Simulation summary

exit-channel complex of the gas-phase TaF5 + Ga(CH3)3 → Ta(CH3)F4 + Ga(CH3)2F ligand exchange, in the singlet electronic state / ωB97M-V//ωB97X-D3(BJ) (remark: not checked against measurements) / enthalpy minus the summed enthalpies of the isolated reactants, all at 298 K -99.4 kJ mol⁻¹
intermediate in the gas-phase protonolysis reaction PtF6 + HCl → PtClF5 + HF, triplet, whose only reacting bonds are the old Pt-F and the new H-F / r2SCAN-D4//ωB97X-D3(BJ) (remark: not checked against measurements; strong spin-orbit coupling is left out) / enthalpy minus the summed enthalpies of the isolated reactants, all at 298 K -23.2 kJ mol⁻¹
pre-reaction complex of the gas-phase protolysis Al(CH3)Cl2 + HCl → AlCl3 + CH4, in the singlet electronic state / ωB97M-V//ωB97X-D3(BJ) (remark: not checked against measurements) / enthalpy minus the summed enthalpies of the isolated reactants, all at 298 K -30.1 kJ mol⁻¹
reactant complex of the gas-phase oxidative addition Rh(EtCp) + H2O → RhH(EtCp)(OH), triplet state / PW6B95-D3(BJ)//ωB97X-D3(BJ) (remark: not checked against measurements) / enthalpy minus the summed enthalpies of the isolated reactants, all at 298 K -51.5 kJ mol⁻¹
reactant complex of the gas-phase protolysis Al(CH3CH(CH3)O)(CH3O)(CH3) + CH3OH → Al(CH3CH(CH3)O)(CH3O)2 + CH4, in the singlet electronic state / r2SCAN-D4//ωB97X-D3(BJ) (remark: not checked against measurements) / enthalpy minus the summed enthalpies of the isolated reactants, all at 298 K -93.3 kJ mol⁻¹
pre-reaction complex of the gas-phase protolysis SiH2I2 + HN(CH3)2 → SiHI2N(CH3)2 + H2, in the singlet electronic state / PW6B95-D3(BJ)//ωB97X-D3(BJ) (remark: not checked against measurements) / enthalpy minus the summed enthalpies of the isolated reactants, all at 298 K -32.9 kJ mol⁻¹
pre-reaction complex of the gas-phase oxidative addition CoH(PF3)3 + SiH2Cl2 → CoH2(SiHCl2)(PF3)3, in the singlet electronic state / PBE0-D3(BJ)//ωB97X-D3(BJ) (remark: not checked against measurements) / enthalpy minus the summed enthalpies of the isolated reactants, all at 298 K -60.0 kJ mol⁻¹
an intermediate of the gas-phase ligand exchange Mo(CH2CHCH2)Cp(CO)2 + AlI3 → MoCpI(CO)2 + Al(CH2CHCH2)I2, singlet, with both the old and the new bonds / ωB97M-V//ωB97X-D3(BJ) (remark: not checked against measurements) / enthalpy minus the summed enthalpies of the isolated reactants, all at 298 K -43.4 kJ mol⁻¹